First-principles data

gaseous Mo(CO)(CNMe)⁺, sextet, cation of: carbonyl(methyl isocyanide)molybdenum by B2GP-PLYP-D3(BJ)//ωB97X-D3(BJ) → E_elec(S = 3/2) − E_elec(S = 5/2) 0.30 eV